ωB97X-D3(BJ) predicts that gaseous Pb(OH) (name: hydroxolead) has a R_Pb–O of 2.086 Å.